Calculated properties

compound, space group, method, result
La2Au4Ga3Bi intermetallic, #115, r²SCAN, Bi 6p partial density of states at the Fermi level per eV per Bi atom 0.37
lanthanum zinc aluminum germanide (LaZn2AlGe), #129, r²SCAN, La 5d partial density of states at the Fermi level per eV per La atom 0.42; La 4f partial density of states at the Fermi level per eV per La atom 0.099; Zn 3d partial density of states at the Fermi level per eV per Zn atom 0.007; Al 3p partial density of states at the Fermi level per eV per Al atom 0.16; Ge 4s partial density of states at the Fermi level per eV per Ge atom 0.019; Ge 4p partial density of states at the Fermi level per eV per Ge atom 0.098
Ca4InSn3 intermetallic, #25, r²SCAN, Ca 3d partial density of states at the Fermi level per eV per Ca atom 0.20; In 5s partial density of states at the Fermi level per eV per In atom 0.018; In 5p partial density of states at the Fermi level per eV per In atom 0.31; Sn 5s partial density of states at the Fermi level per eV per Sn atom 0.012; Sn 5p partial density of states at the Fermi level per eV per Sn atom 0.17
MnPtCu2 intermetallic, #123, r²SCAN, Mn 3d partial density of states at the Fermi level per eV per Mn atom 0.12; Pt 5d partial density of states at the Fermi level per eV per Pt atom 0.098; Cu 3d partial density of states at the Fermi level per eV per Cu atom 0.060
LaRh6GeSb3, P-6m2, r²SCAN, La 5d partial density of states at the Fermi level per eV per La atom 0.40; La 4f partial density of states at the Fermi level per eV per La atom 0.059; Rh 4d partial density of states at the Fermi level per eV per Rh atom 0.68; Ge 4s partial density of states at the Fermi level per eV per Ge atom 0.011; Ge 4p partial density of states at the Fermi level per eV per Ge atom 0.22; Sb 5s partial density of states at the Fermi level per eV per Sb atom 0.035
Ti5AlGe3, P63/mcm, r²SCAN, Ti 3d partial density of states at the Fermi level per eV per Ti atom 0.99; Ge 4s partial density of states at the Fermi level per eV per Ge atom 0.011; Ge 4p partial density of states at the Fermi level per eV per Ge atom 0.12; Al 3p partial density of states at the Fermi level per eV per Al atom 0.35
lanthanum iridium copper germanide (La3Ir2Cu2Ge4), #71, r²SCAN, La 5d partial density of states at the Fermi level per eV per La atom 1.01; La 4f partial density of states at the Fermi level per eV per La atom 0.087; Ir 5d partial density of states at the Fermi level per eV per Ir atom 0.32; Cu 3d partial density of states at the Fermi level per eV per Cu atom 0.11; Ge 4s partial density of states at the Fermi level per eV per Ge atom 0.031; Ge 4p partial density of states at the Fermi level per eV per Ge atom 0.29
YPdZn4, F-43m, r²SCAN, Y 4d partial density of states at the Fermi level per eV per Y atom 1.12; Pd 4d partial density of states at the Fermi level per eV per Pd atom 0.51; Zn 3d partial density of states at the Fermi level per eV per Zn atom 0.017